Sc2GeS [R-3m], (10-10) surface, 6.4 Å film
functional: r2SCAN
workfunction: 3.71 eV

CaCu9Cd2 [P4/mbm], (100)-oriented surface, 12.4 Å film
functional: BEEF-vdW
workfunction: 4.53 eV

VHf2NbC4 [C2/m], (010) surface, 6.3 Å film
functional: r2SCAN
workfunction: 3.54 eV

Mg3Sc3Pd2Au, film with its surfaces parallel to the (10-10) planes, about 12 Å thick (on the ordered crystal's own axes), with In for the outermost Mg
functional: GAM
workfunction: 3.56 eV

MgZrPdAg [F-43m], (110)-oriented surface, 4.6 Å film
functional: PBEsol
workfunction: 4.10 eV

Ru5Ni3 [P-6m2], (11-20)-oriented surface, 5.3 Å film
functional: PBEsol
workfunction: 4.53 eV

Hf2N [Pnnm], (010)-oriented surface, 10.9 Å film
functional: r2SCAN
workfunction: 3.68 eV

Sc6ZnAl5 [Cmmm], (010)-oriented surface, 7.1 Å film
functional: SG4
workfunction: 4.01 eV

SrSn5 [Immm], (010) surface, 6.9 Å film
functional: PBEsol
remark: doubtful: the k-mesh, or the interpolation on it, may be too coarse
workfunction: 4.02 eV

Nb2PtAl3 [P63/mmc], (10-10)-oriented surface, 9.0 Å film
functional: r2SCAN
workfunction: 3.98 eV

W2N3 [P63/mmc], two-dimensional structure, 3 layers
functional: r²SCAN+D3(BJ)
workfunction: 7.18 eV

Ca3Sn [P63/mmc], (0001)-oriented surface, 5.6 Å film
functional: optB88-vdW
workfunction: 3.11 eV

NbSn2 [I4/mcm], (101)-oriented surface, 8.6 Å film
functional: HSE06
workfunction: 4.34 eV

Ti8Ir2Ga [C2/m], (110)-oriented surface, 8.2 Å film
functional: HISS
workfunction: 3.47 eV

MnPdGa2 [P4/mmm], (110) surface, 5.9 Å film
functional: r2SCAN
workfunction: 4.65 eV

NiHfAs2, film with its surfaces parallel to the (001) planes, about 13 Å thick (on the ordered crystal's own axes), with Sb for the outermost As
functional: PBEsol
workfunction: 4.50 eV

V3PtN [C2/m], (100)-oriented surface, 17.6 Å film
functional: HSE03
workfunction: 4.88 eV

Ti2Nb2C3 [C2/m], (001)-oriented surface, 5.3 Å film
functional: WC
workfunction: 3.53 eV

Mg3ZrCu4 [R-3m], (10-10)-oriented surface, 5.1 Å film
functional: r2SCAN
remark: doubtful: the cells may differ in a second way, such as a distortion that only some of them made, so their differences needn't come from the stated change
workfunction: 3.58 eV

TaMn2B4 [Immm], (010)-oriented surface, 7.8 Å film
functional: r2SCAN
remark: doubtful
workfunction: 4.92 eV

Pt2Au [P-3m1], (0001) surface, 20.9 Å film
functional: PBEsol
workfunction: 5.96 eV

IrTe5 [C2/m], (010)-oriented surface, 10.2 Å film
functional: PBEsol
workfunction: 4.69 eV

SrN [C2/m], (001)-oriented surface, 6.6 Å film
functional: BEEF-vdW
workfunction: 2.23 eV

HfTiAuCu [P4mm], (110) surface, 9.3 Å film
functional: r2SCAN
workfunction: 4.37 eV